First-principles data

formula	space group	functional	remark	refraction index	optical birefringence
NiWO4	P2/c	revPBE+D3	D3 may have made this false; of the electrons alone, at long wavelengths	2.87	0.189